DFT results

Within r²SCAN, the (1 1 0) surface of zinc-blende ZnSe in F-43m (11.9 Å thick) is found to have a nearest-neighbor distance averaged over all atoms of 2.415 Å, a slab thickness between the outermost nuclei of 10.38 Å and a shortest nearest-neighbor distance of 2.385 Å.

A sheet of Pt2Se3Te in P3m1 (1 layer) was studied in PBE+D3(BJ) (remark: doubtful), where its work function equals 4.59 eV.